r²SCAN+rVV10 run on vacuum-separated Hf0.5Zr0.5O2 (100) slab containing 4 cation planes and constructed from the non-centrosymmetric orthorhombic structure (space group Pca2_1), polar axis c, Hf and Zr in alternate planes, with 2 H2O taken up on each face per 26 Å² cell (remark: not checked against measurements) finished: Δd_1,2/d_bulk (cation layers counted from the positive-polarization face) = 1.0 %, Δd_2,3/d_bulk (cation layers counted from the positive-polarization face) = 0.4 %